At the ωB97M-V//r²SCAN+rVV10 level, octylphosphonic acid adsorbed on amorphous HfO2 with 6.7 OH per nm² (2.39 nm² cell) (remark: not checked against measurements; one patch of a glass that a learned potential made) shows a non-dissociative adsorption energy (negative if bound) of -2.33 eV.